{"formula": "Ba₆Se₄S", "sg": "C2/m", "xc": "HSE", "remark": "doubtful: it includes the strain energy of another functional's geometry", "mixing energy relative to Ba₆S₅ and Ba₆Se₅ in the C2/m structure [meV per atom]": 2.719}
{"formula": "Ba₆SeS₄", "sg": "C2/m", "xc": "B3LYP", "remark": "doubtful: it includes the strain energy of another functional's geometry", "mixing energy relative to Ba₆S₅ and Ba₆Se₅ in the C2/m structure [meV per atom]": 3.155}